Simulation summary

SG4 gives tetragonal ScB₄N₅ (space group I-4m2, No. 119) a volume of 7.1 Å³ per atom.